alpha-quartz silicon(IV) oxide, vacant O site next to the H interstitial (Va_O–H_i), charge 0, spin 1/2, about C1 symmetry, nucleus: O with 2 Si at 1.61 to 1.62 Å, 1.62 Å from the atom with the most spin by HSE06 (remark: this charge is never the stable one) → ¹⁷O HFC principal value Aii (lowest in magnitude) -51.2 MHz, intermediate-magnitude principal value of the ¹⁷O hyperfine tensor -52.7 MHz, ¹⁷O principal hyperfine coupling constant (largest in magnitude) -90.5 MHz, core contribution to the ¹⁷O Fermi contact term 9.13 MHz
baddeleyite-type hafnium(IV) oxide, substitutional Si on the Hf site next to interstitial O (Si_Hf–O_i), charge -1, spin 1/2, about C1 symmetry, nucleus: O with 1 O at 1.98 Å and 3 Hf at 2.14 to 2.16 Å, with the most spin by HSE06 (remark: this charge is never the stable one) → ¹⁷O HFC principal value Aii (lowest in magnitude) 13.6 MHz, intermediate-magnitude principal value of the ¹⁷O hyperfine tensor 14.4 MHz, ¹⁷O principal hyperfine coupling constant (largest in magnitude) -219 MHz, core contribution to the ¹⁷O Fermi contact term 66.9 MHz